Computed values

crystal & space group & system & functional & calculated band gap Eg [eV] \\
\hline
ZnGa3Sb3Te & Pmm2, orthorhombic & - & HSE06 & 0.80 \\
IrSCl & Pmmn, orthorhombic & start: r²SCAN & GW (G0W0 from r2SCAN) & 1.01 \\